Within ωB97M-V//ωB97X-D3(BJ), the gas-phase ion-pair formation e⁻ + TiF4(C2H4) → TiF3(C2H4)⁺ + F⁻ + e⁻ (remark: not checked against measurements) is found to have a 0 K thermochemical threshold energy of 9.74 eV.

An O atom (bonded to 3 In and 1 Ga; 3.65 Å from the defect) at an O vacancy (charge 0; the missing O was bonded to 1 In and 3 Zn; nearest metals In at 1.6 Å, Zn at 1.8 Å, Zn at 2.2 Å, Zn at 2.6 Å and In at 3.2 Å) in InGaZnO4 in the amorphous phase was studied in HSE06 on r²SCAN geometries (remark: such values missed their lab check; a learned potential made the glass; the sign means little, as η is near 1), where its C_Q (e²qQ/h) of ¹⁷O equals -1.83 MHz.

the rearrangement of adsorbed Ta(NH)I to adsorbed Ta(HI)N on the N-terminated (10-11) surface of ε-TaN was studied in harmonic transition-state theory on RPBE//rev-vdW-DF2 (remark: only an estimate, as no saddle converged), where its log10 of the forward rate constant in s⁻¹ at 200 °C equals -13.5, its log10 of the forward rate constant in s⁻¹ at 300 °C equals -8.8, its log10 of the forward rate constant in s⁻¹ at 400 °C equals -5.5 and its log10(k_−1/s⁻¹), reverse step, T = 300 °C equals 10.0.

Off-center O on Ni's site in Ni2Al3 in P-3m1 was studied in r²SCAN (remark: not checked against measurements), where its formation energy relative to the most stable O site in the extreme Ni-rich limit, where a native defect has zero formation energy equals 0.00 eV, its formation energy relative to the most stable O site in the extreme Al-rich limit, where a native defect has zero formation energy equals 0.00 eV and its formation energy above that of the most favorable O site, for chemical potentials at the middle of their allowed range equals 0.00 eV.

The reaction Si-H* + Hacac → Si-acac* + H2 (Hacac = acetylacetone (enol)) on Si(100)-(2×1) with H-Si-Si-H surface dimers (one H per dimer atom) (1.18 nm² surface unit cell, gas-phase pressure of 10 Pa) was studied in transition-state theory on rev-vdW-DF2//r²SCAN+rVV10 (remark: this method missed its lab check on sticking probabilities; a higher saddle may lie on the way), where its lg(r_net / s⁻¹) per site, competing pathways excluded, T = 150 °C equals -10.9, its lg(r_net / s⁻¹) per site, competing pathways excluded, T = 250 °C equals -8.9, its lg(r_net / s⁻¹) per site, competing pathways excluded, T = 350 °C equals -7.6 and its lg(r_net / s⁻¹) per site, competing pathways excluded, T = 450 °C equals -6.5.

the aqueous equilibrium [NbO(OH)4(H2O)]⁻ + C3H4O4 ⇌ [NbO(C3H2O4)(OH)2(H2O)]⁻ + 2 H2O (ligand, in any protonation state: malonate) was studied in ωB97M-V/SMD//B3LYP-D4 with no outer waters (remark: not checked against measurements, and ωB97M-V/SMD's mean absolute error on binding constants is 8.1 log units), where its log_10 K (25 °C) equals 13.1 and its standard reaction free energy ΔG° at 25 °C equals -74.6 kJ mol⁻¹.

Within rev-vdW-DF2, one C atom filling a single W vacancy 3.1 Å beneath the Si-terminated (112) facet of tetragonal-phase WSi2 (C displaced from the lattice site after relaxation) (remark: this method missed its lab check on pure metals; a host atom moved far off its site; metastable, as a structure with a displaced host atom lies lower) is found to have a substitutional incorporation energy (C supplied by gaseous CH4 minus 2 H2, displaced W going to crystalline W) of 5.30 eV.

gaseous Pd(CO)⁻ (doublet, anion of: carbonylpalladium) was studied in ωB97X-D3(BJ), where its E_ZPE equals 0.177 eV.